First-principles data

PET-MAD-S 1.6 (machine-learned potential) gives Cu3AgAl3 (space group P1) a volume of 13.8 Å³/atom.
r2SCANh+SOC predicts that Te incorporated on the Se sublattice (next to 2 Cu and 3 Sc) in CuScSe$_{2}$ (space group P2/m) (1/16 substitution) has a calculated widest gap near the Fermi level of 0.873 eV and a calculated gap between filled and empty levels of 0.873 eV.